Simulation summary

B6AlP5As2 (R3m) by PBEsol -> lowest optical phonon frequency at Γ (imaginary shown as negative) 51.10 cm⁻¹
Ga4CN2O (I-42m), on the lattice of Al4CN2O by PBEsol -> lowest optical phonon frequency at Γ (imaginary shown as negative) 167.0 cm⁻¹, mean clamped-ion dielectric constant 5.992, isotropically averaged refractive index n(λ → ∞) 2.448, double refraction (ne − no) -0.003